First-principles data

According to r²SCAN, a (001) film of LaPd4Sn6 (about 10 Å thick (on the ordered crystal's own axes), with Ge for the outermost Sn) (remark: doubtful) has an average DOS within approximately ±0.2 eV of the Fermi level of 0.330 states/eV per atom. At the vdW-DF3-opt2 level, a (110)-oriented surface of Pt2LaGe [Pnma] (t_film = 7.7 Å) shows an average DOS within approximately ±0.2 eV of the Fermi level of 0.495 states/eV per atom.